First-principles data

HSE06 predicts that a scandium-on-hafnium substitution paired with a magnesium-on-hafnium substitution (Sc$_{Hf}$–Mg$_{Hf}$) in monoclinic hafnium oxide (space group #14) (charge 0, spin 1/2, about C1 symmetry, nucleus: Mg with 7 O at 2.00 to 2.44 Å, part of the defect, 2.44 Å from the atom with the most spin) has a spin-up minus spin-down electron count in the atom's Voronoi cell of 0.002 electrons.
r2SCAN on HSE06 geometries gives a sulfur-on-carbon substitution paired with an oxygen-on-carbon substitution (S$_{C}$–O$_{C}$) in 4H-silicon carbide (space group #186) (4H polytype, charge +1, spin 1/2, on the hexagonal site of C and the hexagonal site of C, about C1 symmetry, nucleus: Si with 1 O at 1.77 Å and 3 C at 1.84 to 1.88 Å, 3.22 Å from the atom with the most spin) (remark: probably depends on the cell's size; sensitive to the k-mesh) a spin-up minus spin-down electron count in the atom's Voronoi cell of 0.012 electrons.